DFT results

| Formula | System | Functional | Remark | Reactive adsorption energy from the gas (negative if exothermic) [eV] |
|---|---|---|---|---|
| AlMe3 adsorbed on bare Si(100), with buckled dimers (p(2×2)) | coverage 0.85 per nm², reacted: split into AlC2H6 (on Si) and CH3 (on Si), 1 Al-C bond opened | rev-vdW-DF2//r2SCAN+rVV10 | the same calculation in r2SCAN+rVV10 missed its lab check; counts from the monomer, though the vapour can be largely dimers | -2.58 |
| hexafluoroacetylacetone (enol) adsorbed on α-cristobalite SiO2(101) with 2.4 OSiMe3 and 2.4 OH per nm² | coverage 0.61 per nm², reacted: C6H5O2F6 (with CH3 from the surface, on Si), 1 O-H bond opened and 1 O-H bond formed | RPBE-D3//r2SCAN+rVV10 | not checked against measurements; one of several forms of this termination; other products may be lower | -1.14 |